{"formula": "Cd(OH)2", "sg": "Cm", "xc": "r2SCAN+rVV10", "net magnetic moment μ [μ_B/atom]": 0.0}